We ran r²SCAN on ZrScS3 (P-6c2, hexagonal) and found that its ρ is 3.518 g/cc, its mean nearest-neighbour distance is 2.593 Å, its length of lattice vector a is 6.354 Å, its cell length c is 6.274 Å and its mean separation ⟨d⟩ between sulfur and its 4 closest neighbors is 2.595 Å.